Calculated properties

* clean Si(001)-2×1, band of the antisymmetric Si-Cl stretch of Cl bonded to Si (one mode per cell) at the reacting site after the step SiCl2(g) → SiCl2* (at the two atoms of one dimer (bare Si and bare Si)), 2.4 nm² cell: PBEsol (remark: not checked against measurements; the product may have lower forms; rough, from few k-points) integrated IR absorption intensity per cell, summed over both in-plane polarisations 110 km/mol